DFT (PBEsol) predicts that OsGa3 in P42/mnm (+1.2% biaxial strain in the (001) plane) has an energy relative to the unstrained cell of 3.440 meV/atom and a mean in-plane stress, positive in tension of 2.552 GPa.

DFT (PBEsol) predicts that tetragonal lead diselenide (PbSe2) in I4/mcm (uniaxial strain ε = +1.5% along [100]) has an energy relative to the unstrained cell of 0.643 meV/atom and a uniaxial stress, positive in tension of 0.525 GPa.

SevenNet-l3i5 (machine-learned potential) predicts that antiperovskite Sr3NSb in Pm-3m (-3% biaxial strain in the (001) plane, other dimensions held) has an energy relative to the unstrained cell of 20.21 meV/atom and a mean in-plane stress, positive in tension of -4.078 GPa.

PET-MAD-S 1.6+D3(BJ) (machine-learned potential) gives cubic AgAsCl6Fr2 in Fm-3m (under biaxial strain of -2.4% in the (001) plane) an energy relative to the unstrained cell of 8.637 meV/atom and a mean in-plane stress, positive in tension of -2.180 GPa.

r2SCAN meta-GGA predicts that tetragonal CuLa2LiO2S2 in P-4m2 (under biaxial strain of +1.6% in the (100) plane) has an energy relative to the unstrained cell of 4.319 meV/atom and a mean in-plane stress, positive in tension of 2.466 GPa.

r2SCAN meta-GGA predicts that hexagonal CCuNS in P6_3mc (under biaxial strain of +0.5% in the (10-10) plane) has an energy relative to the unstrained cell of 0.356 meV/atom and a mean in-plane stress, positive in tension of 0.671 GPa.

r2SCAN+D3(BJ) predicts that trigonal Mo2S5TeW in P3m1 (under biaxial strain of -0.5% in the (0001) plane) has an energy relative to the unstrained cell of 0.766 meV/atom and a mean in-plane stress, positive in tension of -1.339 GPa.

r2SCAN meta-GGA predicts that tetragonal Al2InN4Y in I-4 (under biaxial strain of +3% in the (001) plane) has an energy relative to the unstrained cell of 7.496 meV/atom and a mean in-plane stress, positive in tension of 2.763 GPa.

DFT (PBEsol) gives rhombohedral AlB4N3P2 in R3m (under biaxial strain of -1% in the (0001) plane) an energy relative to the unstrained cell of 2.988 meV/atom and a mean in-plane stress, positive in tension of -5.082 GPa.

DFT (PBEsol) gives cubic InOSr3 in Pm-3m (under biaxial strain of -2% in the (001) plane) (remark: doubtful) an energy relative to the unstrained cell of 3.237 meV/atom.

SG4 gives hexagonal Cu2Hf in P6/mmm (under biaxial strain of +2.25% in the (0001) plane) (remark: doubtful) an energy relative to the unstrained cell of 10.16 meV/atom.

vdW-DF2 gives cubic AlHfIrRu in F-43m (uniaxial strain ε = -1% along [111]) an energy relative to the unstrained cell of 1.314 meV/atom and a uniaxial stress, positive in tension of -2.476 GPa.

rVV10 predicts that Bi4SeTe5 in R-3m (-1.6% uniaxial strain along [1-100]) has an energy relative to the unstrained cell of 1.326 meV/atom and a uniaxial stress, positive in tension of -0.754 GPa.

DFT-LDA predicts that 2H delafossite cuprous aluminate (uniaxial strain ε = -3% along [1-100]) has an energy relative to the unstrained cell of 8.460 meV/atom and a uniaxial stress, positive in tension of -9.166 GPa.

BEEF-vdW predicts that orthorhombic Cl4CsKPd in Pmmm (ε_biax = +3% in the (001) plane, all other strains zero) has an energy relative to the unstrained cell of 4.297 meV/atom and a mean in-plane stress, positive in tension of 0.736 GPa.

DFT-LDA gives tetragonal AsB4PSb2 in I-42m (under biaxial strain of -1.5% in the (001) plane) an energy relative to the unstrained cell of 6.019 meV/atom and a mean in-plane stress, positive in tension of -4.376 GPa.